{"formula": "CaMg2Ti2O7", "sg": "Cmc21", "xc": "r2SCAN", "hole mass (along c) [m_e]": 2.5, "hole mass (along a) [m_e]": 3.0, "hole mass (along b) [m_e]": 3.9}